Relaxed structures from a DFT study of Te on P's site at the P core of the 90° Shockley partial in InP (F-43m)

They can include metastable forms and reference structures, such as a clean host or a free molecule. Learned potentials proposed many of the starting structures, and made any amorphous part.

The defect in the dipole's cell (In288P287Te, charge +1, net moment 2 μB), relaxed in r2SCAN:
576
Lattice="20.4103 -20.5032 0.021 22.9027 20.5032 -0.0398 0 0 16.707" pbc="T T T"
P 21.228 -17.53 0.021
In 23.619 -16.665 0.022
P 16.29 -14.081 0.02
In 18.708 -13.239 0.017
P 11.423 -10.672 0.03
P 18.67 -10.68 0.006
In 30.621 -6.486 -0.003
In 8.949 -6.386 0.02
P 37.664 -3.891 0.004
P 8.86 -3.819 0.022
In 3.965 -2.994 0.018
In 1.137 0.422 0.02
P 36.887 2.995 -0.002
In 39.311 3.868 -0.01
P 17.426 6.445 -0.011
P 24.606 6.397 -0.017
P 31.919 6.376 0.028
In 27.037 7.224 -0.01
In 34.335 7.248 0.008
In 19.828 7.281 -0.019
P 19.833 9.832 -0.01
P 27.057 9.794 -0.01
In 15.029 10.666 0.014
In 22.235 10.684 -0.017
In 29.471 10.663 0.006
P 22.179 13.243 -0.016
P 29.441 13.233 -0.01
In 17.366 14.056 -0.008
In 24.586 14.09 -0.018
P 24.459 16.648 -0.027
In 19.621 17.507 -0.015
In 32.925 -2.975 0.115
P 3.564 -0.452 0.085
In 8.256 0.426 0.06
In 14.631 0.634 0.137
In 31.937 3.805 0.084
P 14.977 13.214 0.061
P 32.679 -0.444 0.223
In 11.936 0.629 1.626
P 12.73 -3.755 1.942
In 25.405 0.37 1.896
In 12.656 -6.342 2.037
In 15.24 -2.975 2.05
P 22.919 -0.444 2.047
P 25.735 2.937 2.037
P 11.421 3.085 2.023
In 28.22 3.714 2.018
In 6.755 3.899 2.043
In 9.057 7.296 2.023
P 17.638 -17.499 2.113
In 20.049 -16.652 2.113
P 19.92 -14.099 2.103
P 27.084 -14.064 2.068
In 15.035 -13.277 2.114
In 22.322 -13.248 2.098
P 15.034 -10.696 2.1
P 22.276 -10.694 2.088
P 29.442 -10.674 2.063
In 31.85 -9.88 2.071
In 10.206 -9.791 2.121
In 17.459 -9.836 2.098
In 24.672 -9.831 2.085
P 31.817 -7.351 2.065
P 17.504 -7.267 2.096
P 24.688 -7.284 2.078
P 10.218 -7.2 2.108
In 19.931 -6.417 2.084
In 27.082 -6.429 2.073
P 20.072 -3.856 2.085
P 27.139 -3.889 2.051
P 5.227 -3.829 2.116
In 36.487 -3.168 2.127
In 22.5 -2.978 2.06
In 29.52 -3.037 2.073
In 7.645 -2.932 2.145
P 15.822 -0.459 2.102
P 29.845 -0.508 2.104
Te 35.867 -0.411 2.099
In 4.814 0.426 2.144
In 18.232 0.439 2.061
In 40.893 0.461 2.063
P 4.403 2.967 2.083
P 18.494 2.987 2.064
In 35.565 3.684 2.129
In 20.908 3.85 2.057
In 13.788 3.979 2.069
P 28.26 6.313 2.054
P 35.523 6.295 2.089
P 21.001 6.407 2.067
P 13.839 6.499 2.071
In 30.678 7.208 2.118
In 16.246 7.292 2.077
In 23.411 7.266 2.066
P 16.237 9.833 2.091
P 23.434 9.827 2.072
P 30.699 9.796 2.093
In 18.633 10.677 2.077
In 25.849 10.677 2.072
P 18.577 13.228 2.079
P 25.812 13.242 2.072
In 20.968 14.086 2.072
In 28.225 14.11 2.079
P 20.839 16.643 2.062
In 23.23 17.504 2.06
P 22.885 20.055 2.067
In 34.164 -6.424 2.155
P 34.066 -3.865 2.232
P 33.061 2.849 2.234
P 7.282 -0.385 2.258
In 32.258 0.376 2.616
P 12.356 -0.467 3.905
P 30.614 -4.072 4.12
In 26.058 -2.994 4.149
In 11.611 -2.941 4.095
P 26.336 -0.444 4.139
In 21.75 0.432 4.135
In 28.706 0.436 4.106
P 14.932 2.992 4.12
P 22.08 2.98 4.142
In 24.523 3.828 4.111
In 17.327 3.857 4.149
In 10.245 3.972 4.136
P 24.615 6.396 4.143
P 10.257 6.501 4.114
In 27.044 7.239 4.126
P 21.243 -17.527 4.202
In 23.638 -16.666 4.198
P 16.304 -14.075 4.198
P 23.513 -14.114 4.186
In 25.901 -13.251 4.175
In 18.72 -13.234 4.191
P 11.415 -10.696 4.201
P 18.679 -10.679 4.183
P 25.85 -10.705 4.17
In 28.242 -9.868 4.158
In 13.827 -9.791 4.179
In 21.091 -9.83 4.176
P 21.123 -7.275 4.17
P 28.23 -7.335 4.157
P 13.85 -7.203 4.156
In 30.639 -6.586 4.164
In 16.297 -6.384 4.177
In 23.527 -6.405 4.163
In 9.017 -6.27 4.198
P 23.648 -3.854 4.158
P 37.713 -3.905 4.211
P 16.406 -3.811 4.179
P 9.05 -3.657 4.206
In 3.945 -2.999 4.195
In 18.877 -2.982 4.162
P 3.592 -0.45 4.2
P 19.298 -0.441 4.19
P 39.787 -0.435 4.171
In 1.176 0.429 4.178
In 14.721 0.438 4.205
In 37.42 0.506 4.236
P 29.363 2.931 4.188
P 36.925 3.012 4.211
P 7.877 3.097 4.153
In 39.342 3.88 4.169
P 31.881 6.332 4.233
P 17.409 6.408 4.16
In 34.31 7.217 4.17
In 12.651 7.32 4.157
In 19.812 7.26 4.154
P 12.638 9.849 4.155
P 19.825 9.813 4.16
P 27.077 9.817 4.15
In 15.036 10.673 4.171
In 22.226 10.674 4.159
In 29.493 10.709 4.168
P 14.994 13.218 4.188
P 22.174 13.232 4.16
P 29.499 13.295 4.161
In 17.388 14.046 4.181
In 24.578 14.083 4.158
P 24.446 16.64 4.152
In 19.661 17.509 4.157
In 31.873 3.747 4.304
In 32.9 -3.107 4.402
In 8.357 0.585 4.4
P 32.247 -0.634 5.11
In 10.854 0.618 5.637
P 30.163 -0.645 5.929
P 29.448 -10.672 6.25
In 27.098 -6.448 6.249
P 20.07 -3.853 6.245
P 27.177 -3.899 6.241
In 29.576 -3.137 6.203
In 22.496 -2.983 6.243
P 36.201 -0.482 6.203
P 22.863 -0.439 6.247
In 25.268 0.46 6.239
P 18.478 2.982 6.241
P 25.672 2.999 6.237
P 11.435 3.054 6.175
In 20.899 3.844 6.229
In 13.807 3.904 6.195
In 28.118 3.86 6.222
P 13.838 6.443 6.224
P 20.997 6.403 6.242
P 28.223 6.417 6.248
In 9.063 7.293 6.218
In 16.233 7.28 6.243
In 23.411 7.256 6.231
P 23.43 9.817 6.245
In 25.845 10.661 6.239
P 25.801 13.225 6.243
In 28.212 14.089 6.243
P 20.852 16.64 6.249
P 17.639 -17.513 6.302
In 20.048 -16.655 6.295
P 19.918 -14.1 6.283
P 27.088 -14.067 6.277
In 15.077 -13.226 6.285
In 22.322 -13.249 6.276
P 15.05 -10.66 6.266
P 22.278 -10.693 6.267
In 31.85 -9.861 6.272
In 10.208 -9.79 6.285
In 17.474 -9.821 6.268
In 24.675 -9.828 6.254
P 17.513 -7.258 6.255
P 24.696 -7.277 6.252
P 31.842 -7.328 6.27
P 10.22 -7.198 6.283
In 34.232 -6.505 6.324
In 19.938 -6.411 6.255
In 12.657 -6.335 6.266
P 5.203 -3.857 6.275
P 12.725 -3.743 6.271
In 15.224 -2.954 6.293
In 36.516 -3.032 6.277
In 7.61 -2.947 6.276
In 4.666 0.422 6.332
In 18.128 0.44 6.284
In 40.952 0.447 6.256
P 4.395 2.975 6.276
In 6.757 3.892 6.268
In 35.668 3.852 6.309
P 35.562 6.409 6.269
In 30.658 7.252 6.289
P 16.232 9.825 6.255
P 30.692 9.828 6.265
In 18.636 10.654 6.252
P 18.592 13.202 6.258
In 20.977 14.083 6.253
In 23.242 17.506 6.251
P 22.952 20.063 6.253
P 34.188 -3.962 6.399
P 7.05 -0.444 6.358
P 15.659 -0.407 6.392
P 33.248 2.94 6.406
In 33.882 0.463 6.767
P 10.707 -0.427 8.044
In 29.07 0.437 8.117
P 26.579 -0.428 8.231
In 25.897 -13.198 8.349
P 25.871 -10.653 8.345
In 28.272 -9.812 8.335
P 21.125 -7.266 8.347
P 28.295 -7.264 8.337
P 13.881 -7.245 8.333
In 16.319 -6.414 8.35
In 23.535 -6.4 8.34
In 30.697 -6.433 8.35
P 16.458 -3.853 8.343
P 30.777 -3.874 8.325
P 23.67 -3.84 8.329
In 18.905 -2.998 8.342
In 26.08 -2.96 8.314
In 11.279 -2.942 8.273
P 19.318 -0.458 8.335
P 39.782 -0.453 8.333
In 21.727 0.446 8.329
In 37.382 0.391 8.26
P 7.946 2.985 8.335
P 22.059 2.99 8.33
P 29.38 2.975 8.278
P 14.958 3.14 8.328
In 10.288 3.921 8.266
In 17.376 3.909 8.331
In 24.486 3.863 8.325
P 24.592 6.418 8.337
P 10.258 6.455 8.297
P 17.426 6.451 8.335
In 12.655 7.269 8.314
In 19.832 7.279 8.335
In 27.015 7.262 8.342
P 12.649 9.801 8.32
P 19.834 9.829 8.346
P 27.048 9.823 8.343
In 22.238 10.678 8.34
P 22.182 13.236 8.345
P 29.437 13.243 8.342
In 17.391 14.032 8.342
In 24.59 14.081 8.34
P 24.466 16.64 8.339
In 19.65 17.493 8.339
P 21.244 -17.527 8.385
In 23.631 -16.656 8.381
P 16.288 -14.095 8.377
P 23.52 -14.101 8.365
In 18.706 -13.241 8.371
P 11.409 -10.676 8.381
P 18.673 -10.68 8.361
In 13.834 -9.819 8.359
In 21.087 -9.826 8.354
In 8.947 -6.381 8.372
P 37.701 -3.925 8.351
P 8.858 -3.816 8.375
In 3.971 -2.997 8.379
In 1.174 0.427 8.411
In 8.258 0.426 8.413
P 36.903 2.931 8.375
In 31.863 3.777 8.419
In 39.312 3.849 8.354
P 31.877 6.357 8.373
In 34.301 7.242 8.354
In 15.043 10.639 8.355
In 29.467 10.676 8.355
P 15.004 13.181 8.394
P 3.591 -0.454 8.455
In 14.637 0.637 8.492
In 33.183 -3.09 8.565
P 33.947 -0.627 9.191
In 11.937 0.628 9.979
P 35.979 -0.632 10.145
P 12.729 -3.752 10.295
P 29.982 -0.501 10.258
In 25.361 0.439 10.339
P 27.085 -14.064 10.422
P 22.283 -10.687 10.439
P 29.442 -10.678 10.419
In 31.851 -9.898 10.421
In 24.68 -9.82 10.435
P 31.836 -7.37 10.418
P 17.505 -7.267 10.449
P 24.707 -7.268 10.426
In 19.932 -6.415 10.437
In 27.107 -6.42 10.418
In 12.656 -6.338 10.39
P 20.076 -3.852 10.435
P 27.202 -3.866 10.398
In 15.239 -2.972 10.406
In 22.504 -2.975 10.416
In 29.601 -3.045 10.399
P 22.911 -0.433 10.395
In 18.229 0.447 10.427
In 40.88 0.441 10.443
P 4.407 2.966 10.442
P 18.492 2.994 10.422
P 25.697 2.986 10.4
P 11.423 3.084 10.377
In 35.541 3.71 10.434
In 28.156 3.817 10.397
In 6.758 3.9 10.398
In 20.905 3.858 10.428
In 13.791 3.976 10.424
P 35.505 6.31 10.428
P 20.999 6.413 10.43
P 28.235 6.384 10.42
P 13.841 6.496 10.425
In 9.057 7.292 10.377
In 16.25 7.285 10.432
In 23.411 7.267 10.437
P 16.239 9.825 10.448
P 23.433 9.828 10.436
P 30.695 9.815 10.442
In 18.634 10.672 10.437
In 25.848 10.676 10.441
P 18.577 13.222 10.446
P 25.812 13.241 10.436
In 20.969 14.082 10.434
In 28.225 14.109 10.438
P 20.838 16.637 10.434
In 23.229 17.499 10.423
P 22.879 20.049 10.436
P 17.649 -17.514 10.469
In 20.053 -16.651 10.471
P 19.921 -14.098 10.456
In 15.027 -13.28 10.462
In 22.323 -13.242 10.451
P 15.031 -10.698 10.452
In 10.203 -9.781 10.472
In 17.457 -9.837 10.45
P 10.217 -7.192 10.46
In 34.22 -6.56 10.532
P 5.23 -3.831 10.477
In 36.512 -3.143 10.452
In 7.647 -2.933 10.502
P 15.822 -0.455 10.461
In 4.827 0.426 10.513
P 33.025 2.884 10.546
In 30.667 7.234 10.464
P 7.292 -0.386 10.616
P 34.17 -4.032 10.671
In 32.294 0.417 10.83
P 12.356 -0.468 12.259
In 28.783 0.429 12.303
P 39.578 -0.439 12.449
In 37.092 0.421 12.393
P 16.282 -14.111 12.542
P 23.51 -14.115 12.539
In 18.7 -13.254 12.54
In 25.898 -13.252 12.527
P 11.414 -10.685 12.55
P 18.673 -10.693 12.532
P 25.846 -10.705 12.521
In 28.238 -9.87 12.511
In 13.829 -9.787 12.53
In 21.085 -9.837 12.527
P 21.125 -7.278 12.519
P 28.226 -7.335 12.51
P 13.852 -7.2 12.508
In 30.64 -6.604 12.507
In 16.299 -6.382 12.53
In 23.529 -6.404 12.511
P 30.62 -4.09 12.465
P 23.659 -3.85 12.501
P 16.41 -3.809 12.53
In 18.881 -2.979 12.516
In 26.07 -2.986 12.486
In 11.611 -2.942 12.451
P 19.311 -0.439 12.546
P 26.404 -0.438 12.479
In 1.164 0.424 12.543
In 21.769 0.432 12.514
P 29.36 2.934 12.491
P 14.933 2.994 12.478
P 22.082 2.981 12.508
P 36.864 2.968 12.501
P 7.878 3.095 12.507
In 24.525 3.824 12.52
In 39.3 3.832 12.499
In 17.327 3.86 12.51
In 10.245 3.968 12.489
P 17.407 6.411 12.521
P 24.617 6.393 12.515
P 10.256 6.496 12.467
In 27.045 7.237 12.53
In 34.306 7.231 12.518
In 12.649 7.312 12.511
In 19.81 7.263 12.519
P 12.636 9.84 12.511
P 19.822 9.817 12.525
P 27.079 9.815 12.522
In 15.044 10.634 12.548
In 22.224 10.675 12.523
In 29.495 10.707 12.53
P 22.171 13.233 12.524
P 29.501 13.292 12.519
In 17.376 14.058 12.538
In 24.576 14.081 12.52
P 24.443 16.639 12.516
In 19.624 17.522 12.507
P 21.245 -17.529 12.557
In 23.639 -16.666 12.553
In 9.018 -6.271 12.555
P 37.678 -3.89 12.575
P 9.052 -3.658 12.562
In 3.943 -3.001 12.554
P 3.584 -0.452 12.56
In 14.72 0.44 12.562
In 31.848 3.785 12.625
P 31.873 6.36 12.57
P 15.007 13.169 12.599
In 32.923 -3.154 12.719
In 8.36 0.584 12.759
P 32.265 -0.668 13.197
In 10.857 0.616 13.994
P 30.22 -0.695 14.081
In 29.531 -3.161 14.535
P 36.112 -0.478 14.543
In 40.822 0.428 14.547
P 11.435 3.053 14.53
P 17.61 -17.52 14.637
In 20.027 -16.668 14.637
P 19.904 -14.111 14.633
P 27.084 -14.07 14.629
In 22.309 -13.258 14.626
In 15.082 -13.223 14.629
P 15.053 -10.657 14.615
P 22.268 -10.702 14.618
P 29.44 -10.678 14.602
In 31.842 -9.866 14.623
In 10.21 -9.794 14.642
In 17.477 -9.82 14.618
In 24.664 -9.835 14.605
P 17.516 -7.258 14.605
P 24.681 -7.287 14.601
P 31.816 -7.336 14.629
P 10.222 -7.202 14.638
In 19.941 -6.412 14.605
In 27.078 -6.441 14.595
In 12.659 -6.335 14.619
P 5.205 -3.861 14.63
P 20.078 -3.855 14.592
P 27.128 -3.898 14.595
P 12.728 -3.743 14.625
In 15.228 -2.954 14.646
In 22.506 -2.982 14.597
In 36.444 -3.033 14.638
In 7.611 -2.949 14.63
P 22.923 -0.449 14.591
In 18.136 0.437 14.64
P 25.713 2.948 14.605
P 4.395 2.973 14.629
P 18.48 2.98 14.599
In 20.903 3.839 14.598
In 28.177 3.758 14.609
In 6.756 3.89 14.621
In 13.805 3.906 14.552
In 35.65 3.866 14.612
P 28.248 6.344 14.618
P 13.835 6.445 14.582
P 20.998 6.399 14.602
P 35.569 6.423 14.607
In 9.059 7.289 14.569
In 16.233 7.276 14.609
In 23.412 7.252 14.6
P 16.233 9.819 14.638
P 23.432 9.814 14.605
P 30.696 9.817 14.622
In 18.629 10.668 14.612
In 25.848 10.658 14.607
P 18.578 13.219 14.62
P 25.803 13.222 14.603
In 20.963 14.097 14.608
In 28.214 14.085 14.601
P 20.826 16.657 14.599
In 23.219 17.515 14.598
P 22.862 20.066 14.578
In 34.199 -6.494 14.694
P 7.048 -0.447 14.713
P 15.663 -0.407 14.746
In 4.665 0.422 14.685
In 25.384 0.38 14.687
P 33.234 2.996 14.69
In 30.665 7.238 14.654
P 34.117 -3.954 14.786
In 33.779 0.499 14.908
P 10.703 -0.43 16.401
In 30.163 0.363 16.448
In 11.281 -2.944 16.627
P 26.746 -0.48 16.623
In 37.347 0.48 16.553
P 29.535 2.88 16.63
In 10.286 3.922 16.619
P 23.507 -14.112 16.715
In 25.884 -13.215 16.701
P 25.848 -10.675 16.697
In 13.844 -9.813 16.712
In 21.083 -9.832 16.708
In 28.245 -9.842 16.687
P 21.115 -7.275 16.7
P 28.232 -7.305 16.689
P 13.886 -7.241 16.685
In 16.325 -6.412 16.701
In 23.524 -6.413 16.694
P 30.612 -3.954 16.686
P 16.464 -3.852 16.694
P 23.65 -3.864 16.684
In 18.914 -3 16.692
In 26.03 -2.903 16.676
P 19.338 -0.462 16.682
P 39.726 -0.438 16.683
In 21.762 0.424 16.67
P 7.945 2.985 16.688
P 22.082 2.975 16.681
P 14.954 3.138 16.683
In 24.523 3.836 16.681
In 17.373 3.904 16.687
P 10.257 6.457 16.65
In 12.653 7.277 16.669
P 12.642 9.81 16.676
